1. bare rutile GeO2(110), etch step *OH + *OH → *O + H2O(g) (H2O forming from OH and a neighbouring OH; once the site has reacted with 2 HF), 1.07 nm² cell: r2SCAN+rVV10 (remark: sensitive to the slab's thickness; the initial surface may have a lower form) ZPVE correction to the barrier height -0.15 eV, zero-point correction to the reaction energy to the separated products -0.16 eV
2. (101) surface of α-cristobalite SiO2 with 4.9 Q³ silanols per nm², reaction O-AlH2(NMe3)* + NH3 → O-AlH(NH2)(NMe3)* + H2 (co-reactant's ligand exchange; following O-H* + AlH3(NMe3) → O-AlH2(NMe3)* + H2; the grafted Al is bonded to one O of the surface), 1.63 nm² cell: r2SCAN+rVV10 change in zero-point energy from the adsorbed initial state to the transition state -0.05 eV, ZPE contribution to the barrier height measured from the separated reactants 0.05 eV, zero-point vibrational energy (ZPVE) correction to the adsorption energy prior to reaction 0.10 eV, ΔZPVE from isolated reactants to isolated products -0.13 eV